First-principles data

the gas-phase dissociative electron attachment e⁻ + PMe2(NiPr2) → PMe(NiPr2)⁻ + CH3 was studied in r2SCAN-D4//ωB97X-D3(BJ) (remark: not checked against measurements), where its thermochemical threshold energy at 0 K equals 2.19 eV. Within HSE06 at r2SCAN's lattice, substitutional Sc on the Si site paired with a F interstitial in 4H-SiC (4H polytype, charge -2, Cs symmetry, local vibrational mode: the highest of 4, mostly of atoms other than the defect's F) is found to have a harmonic wavenumber of 1060 cm-1. A C atom (in a molecule with no bond to the surface; bonded to O and 2 C; one of 2 alike) of intact adsorbed 2,2,6,6-tetramethyl-3,5-heptanedione (enol) on hydroxylated α-Al2O3(0001), with 15.3 bridging OH per nm² (coverage 0.73 per nm²) was studied in HSE06 ΔSCF on r2SCAN+rVV10 geometries (remark: not checked against measurements; less sure, as electrons probably drifted into a level that the hole pulls down), where its core-level C 1s binding-energy shift (relative to C bonded to O and 2 C in gaseous Hthd, a mean over 2 such atoms) equals -0.30 eV. Within r²SCAN, an ordered alloy with Se substituting for 1 of 16 Cu atoms in Cu (No. 225) (neutral Cu15Se cell of space group Im-3m, uniaxial tension along [110], other stress components relaxed) is found to have a strain energy (at 8.8% tensile strain) of 19.2 meV/atom, a strain energy (at 9.4% tensile strain) of 21.1 meV/atom and a strain energy (at 10% tensile strain) of 22.9 meV/atom. Within r²SCAN, Hf on Si's site near the interface of monoclinic HfO2(001) on amorphous SiO2 (0.9 Å from interface 2 in a-SiO2, coordinated by 4 O) (remark: one site in one model; shallow levels aren't counted) is found to have a stable charge across the gap of monoclinic HfO2 of 0.00 e. Within PBEsol on HSE06 geometries, substitutional B on the Al site paired with substitutional Hf on the Al site in wurtzite AlN (charge 0, spin 1/2, about C1 symmetry, nucleus: Al with 4 N at 1.88 to 1.95 Å, 2.87 Å from the atom with the most spin) is found to have a net spin on the atom (in its Voronoi cell) of 0.090 electrons. Within r2SCAN+rVV10, Zn/Sn co-substituted AlN in the layered hexagonal phase, kept flat, with cation-site fractions of 25% and 25%, respectively (stress-free, Al24Zn12Sn12N48 SQS supercell, one configuration) is found to have a volume per cation site of 22.75 Å³ and a c/a ratio of 1.322. Within PBEsol ΔSCF on HSE06 geometries, an O atom (bonded to 1 C at 1.24 Å and 1 In at 2.28 Å with an angle of 128°; bonded to the added C; 1.5 Å into the amorphous InGaZn4O7 from the interface) at C on O's site with added H (charge +7; 2.8 Å into the amorphous InGaZn4O7 from the interface) in a stack of a-Al2O3 on a-InGaZn4O7 (remark: atoms' shifts narrowly missed their lab check; one small model of the interface; includes a wider rearrangement of the stack; an unsure alignment; atoms move off their sites) is found to have a core-level O 1s binding-energy shift (relative to the mean line inside the amorphous InGaZn4O7 without the defect) of 2.46 eV, an initial-state part of the O 1s shift (relative to the mean line inside the amorphous InGaZn4O7 without the defect) of 1.33 eV and a final-state (screening) part of the O 1s shift (relative to the mean line inside the amorphous InGaZn4O7 without the defect) of 1.13 eV. Within harmonic transition-state theory on RPBE//rev-vdW-DF2, the reaction NiCl2* → NiCl* + Cl* on Ni/Si-terminated NiSi(111) precovered with 5.2 CH3 per nm² (1.16 nm² cell) (remark: the barrier may be too high, as the path starts above the reactants' lowest state; the layer rearranges into a higher form than its reference, and a lower one may exist) is found to have a log10 of the backward rate constant in s⁻¹ (300 °C, per site at unit coverages) of 6.1 and a log10 of the reaction probability per collision from the gas (300 °C, if the layer doesn't block it) of 0.0. Sn_Zn at the 180° (21-30) domain wall in wurtzite ZnO (kinked IDB*, kink spacing 2½ cells, migrating by kink motion, charge state +2, one defect per 89 Å² of wall) was studied in HSE06 on r2SCAN+rVV10 geometries (remark: not checked against measurements; uncorrected for its images' field, which can attract the wall), where its binding energy to the wall (positive if they attract) equals 0.279 eV and its size of its energy difference between the two domains equals 0.002 eV. Within binary-encounter-Bethe (BEB) theory on G0W0 levels//ωB97X-D3(BJ), gaseous Hf(NEt2) (name: (diethylamido)hafnium) (remark: not checked against measurements) is found to have an electron-impact ionization rate coefficient (Maxwellian electrons, kT = 2 eV) of 3.8e-15 m³/s, an electron-impact ionization rate coefficient (Maxwellian electrons, kT = 3 eV) of 1.5e-14 m³/s, an electron-impact ionization rate coefficient (Maxwellian electrons, kT = 5 eV) of 5.8e-14 m³/s and an electron-impact ionization rate coefficient (Maxwellian electrons, kT = 10 eV) of 2e-13 m³/s. Within r2SCAN+rVV10, the etch step (*Ge)(*GeH)GeCl2 + Cl(g) → (*GeH)GeCl3 + *Ge• (Cl• breaking the Ge-Ge back bond; once the site has reacted with 1 HCl) on Ge(110) capped by a monolayer of H, one on each topmost Ge (lateral cell area of 1.36 nm²) (remark: this method missed its lab check on barriers; no saddle was found; semilocal DFT tends to lower or remove radicals' barriers) is found to have an activation barrier (from the start of the path) of 0.00 eV. Ni in solid solution in NbSi2 (No. 180) (rich limits from the elemental reference phases or the onset of spontaneous vacancy formation, neglecting secondary compound phases) was studied in r²SCAN (remark: this method missed its lab check; this route is in doubt), where its equilibrium activation energy of diffusion by Nb vacancies, from its most stable site (Nb-rich) equals 10.76 eV and its equilibrium activation energy of diffusion by Nb vacancies, from its most stable site (Si-rich) equals 6.90 eV. Within RPBE-D3//r2SCAN+rVV10, H2O2 adsorbed on GaN(0001), with OH on three in four of the top Ga atoms and H2O on the rest (coverage 0.95 per nm², reacted: split into O2H (on Ga) and H (on O), 1 O-H bond opened) (remark: not checked against measurements; the slab has an unscreened polarization field; the surface is metastable, as it has a lower form; other products may be lower) is found to have a reactive adsorption energy from the gas (negative if exothermic) of -0.63 eV. Within harmonic transition-state theory on rev-vdW-DF2, cyclopentadienyl transfer from adsorbed Al(N(CH3)2)(Cp) to the Al/Ru-terminated RuAl(110) surface to leave adsorbed Al(N(CH3)2) (remark: this method missed its lab check on barriers) is found to have a log10 of the backward rate constant in s⁻¹ (300 °C, per site at unit coverages) of 8.2. Within HSE06, the C_Si defect near the SiO2/4H-SiC interface, polar-face model 3 (C-coordinated site (CN = 4) in 4H-SiC, d = 1.6 Å from interface 2, (000-1) C face in contact with SiO2) (remark: one site in one model; shallow levels aren't counted) is found to have a stable charge with the Fermi level at the VBM of 4H-SiC of 2 e and a stable charge with the Fermi level at the CBM of 4H-SiC of 0.00 e.